Simulation summary

We ran SCAN+rVV10 on rhombohedral Cd3 Pb1 Te4 (space group R3m, No. 160) (remark: doubtful: it includes the strain energy of another functional's geometry) and found that its formation energy is -0.34 eV per atom.
When SrAu4Sn (space group F-43m) is calculated with PET-OMat-S (machine-learned potential), the formation energy is -0.44 eV per atom.
We ran r²SCAN on tetragonal Mn1 Ni1 Sc2 (space group P4/mmm, No. 123) and found that its formation energy is -0.26 eV per atom.
We ran MACE-MPA-0 (machine-learned potential) on PtZrSe3Te (space group Pm) (remark: doubtful: it includes the strain energy of another functional's geometry) and found that its formation energy is -0.71 eV per atom.